InGaZnO$_4$ in a low-density amorphous state at 5.24 g/cm³, Zn atom (bonded to 4 O; 2.94 Å from the defect) at interstitial H (charge -1; as H on metal; nearest metals Ga at 1.6 Å, In at 2.7 Å, Ga at 2.7 Å, Ga at 2.9 Å and Zn at 2.9 Å) by HSE06 on r²SCAN geometries (remark: such values missed their lab check; a learned potential made the glass; usually not the lowest form at this charge) → ⁶⁷Zn C_Q 32.9 MHz
α-cristobalite SiO2(101) with 4.9 single silanols per nm², N atom (in C4H13MoN2; bonded to 2 C and Mo; N-C 1.46 Å, N-Mo 1.90 Å) of the adsorbed product of the step O-Mo(NMe2)3* → O-MoH(NMe2)2* + MeN=CH2 (earlier: Mo(NMe2)4 binds at O-H and loses NMe2 as HNMe2), coverage 0.61 per nm² by PBEsol ΔSCF on r²SCAN+rVV10 geometries (remark: its lab check passed, but had no case like this; not fully relaxed in its magnetic state; the product may have lower forms) → N 1s binding energy (referenced to the vacuum level of the adsorbate-free surface, calibrated to one measured line) 404.33 eV